First-principles data

La$_2$Y$_2$PSbBi$_2$ (P2/m), +2.4% biaxial strain in (100), no Poisson relaxation by r2SCAN meta-GGA (remark: without LO-TO splitting) → highest optical phonon frequency at Γ 202 cm⁻¹
Ni$_4$TeS$_3$ (Pm), uniaxial strain ε = +1.5% along [100] by rVV10 (remark: without LO-TO splitting) → highest optical phonon frequency at Γ 334 cm⁻¹
chalcopyrite AlGaAs$_2$ (I$\bar{4}$2d) by r2SCAN meta-GGA (remark: without LO-TO splitting) → highest optical phonon frequency at Γ 367 cm⁻¹
SnGeAs$_2$ (I$\bar{4}$2d) by DFT (PBEsol) (remark: without LO-TO splitting) → highest optical phonon frequency at Γ 248 cm⁻¹
AlSc$_2$K$_3$Sb$_3$H$_3$ (R3), keeping the Rb$_3$Sc$_2$AlSb$_3$H$_3$ lattice by r2SCAN meta-GGA (remark: without LO-TO splitting) → highest optical phonon frequency at Γ 1574 cm⁻¹
WSi$_3$C$_4$ (Amm2), -4.5% biaxial strain in (001), no Poisson relaxation by r2SCAN meta-GGA (remark: without LO-TO splitting) → highest optical phonon frequency at Γ 933 cm⁻¹
Pd$_2$CaAsP$_3$ (Imm2) by BEEF-vdW (remark: without LO-TO splitting) → highest optical phonon frequency at Γ 479 cm⁻¹
SnCd$_2$GeP$_4$ (I$\bar{4}$), biaxial ε$_∥$ = +2.4%, (100) plane by MACE-MPA-0+D3(BJ) (machine-learned potential) (remark: without LO-TO splitting) → highest optical phonon frequency at Γ 331 cm⁻¹
SnCu$_4$Sb (R$\bar{3}$m) by PET-OMAD-S (machine-learned potential) (remark: without LO-TO splitting) → highest optical phonon frequency at Γ 234 cm⁻¹
SrNa2SiTe4 (I222), on the lattice of SrAg2SiTe4 by DFT (PBEsol) (remark: without LO-TO splitting) → highest optical phonon frequency at Γ 373 cm⁻¹
SnCdPbS$_3$ (P3m1) by r2SCAN meta-GGA (remark: without LO-TO splitting) → highest optical phonon frequency at Γ 249 cm⁻¹
ZnCu$_2$CdBa (I$\bar{4}$m2) by DFT (PBEsol) (remark: doubtful: it relaxed to a cell whose proportions differ from the given one's by over 8%; without LO-TO splitting) → highest optical phonon frequency at Γ 162 cm⁻¹